Calculations on Si: silicon with 1 As and 1 B added, and 1 Si removed, in charge state −1, structure f7cef6 with PBEsol yield an E − E$_{initial}$ of -0.74 eV.